Computed values

## aminated monoclinic HfO2(001), with 3.8 bridging NH2 and 3.8 bridging OH per nm², surface Hf atom (bonded to 5 O and N, and to O of the adsorbate; 1.2 Å below the adsorbate-free surface's top heavy atom) beside reacted hexafluoroacetylacetone (enol) (split into C5HF6O2 (on Hf) and H (on O)), coverage 0.95 per nm²
r2SCAN ΔSCF on r2SCAN+rVV10 geometries results
remark: its lab check passed, but had no case like this; the surface is metastable, as it has a lower form; other products may be lower; less sure for a transition metal in a compound
Hf 4f7/2 chemical shift referenced to the substrate's own Hf 4f7/2 line: 0.26 eV
initial-state term of ΔEB(Hf 4f7/2) relative to the substrate line: 0.15 eV
core-hole screening contribution to the Hf 4f7/2 BE shift relative to the substrate signal: 0.11 eV